DFT results

Calculations on lithium bismuthate (space group R$\bar{3}$c) (-3% biaxial strain in the (0001) plane) with SCAN yield an average electron effective mass of 0.58 m_e.
Calculations on cristobalite-type BPO4 (space group I-4) (-1.5% uniaxial strain along [110], other dimensions held) with PBE yield an average electron effective mass of 0.58 m_e.